Computed values

Within r²SCAN on HSE06 geometries, silicon substituting for zirconium complexed with lanthanum substituting for zirconium in monoclinic ZrO2 (space group P2_1/c) (charge 0, spin 1/2, about C1 symmetry, nucleus: La with 8 O at 2.22 to 2.94 Å, part of the defect, 4.59 Å from the atom with the most spin) (remark: a lower, rearranged state exists; the isotropic part lacks core polarization) is found to have an isotropic ¹³⁹La hyperfine coupling a of 26.8 MHz and an axial ¹³⁹La hyperfine coupling b (A∥ = a + 2b) of 10.6 MHz.

Within r²SCAN on HSE06 geometries, strontium substituting for lanthanum complexed with silicon substituting for lanthanum in A-type La2O3 (charge +1, spin 1/2, about C1 symmetry, nucleus: La with 7 O at 2.33 to 2.69 Å, 2.61 Å from the atom with the most spin) (remark: a lower, rearranged state exists; the isotropic part lacks core polarization) is found to have an isotropic ¹³⁹La hyperfine coupling a of 15.4 MHz and an axial ¹³⁹La hyperfine coupling b (A∥ = a + 2b) of 32.3 MHz.

Tungsten substituting for hafnium complexed with lanthanum substituting for zirconium in ordered Hf0.5Zr0.5O2 (space group Pc) (polar orthorhombic phase, Hf and Zr in alternate (001) planes, charge -3, spin 1, about C1 symmetry, nucleus: La with 8 O at 2.22 to 2.65 Å, part of the defect, 3.66 Å from the atom with the most spin) was studied in DFT-HSE06 (remark: hardly checked against measurements for such a metal; the isotropic part lacks core polarization), where its isotropic ¹³⁹La hyperfine coupling a equals 3.00 MHz and its axial ¹³⁹La hyperfine coupling b (A∥ = a + 2b) equals 0.46 MHz.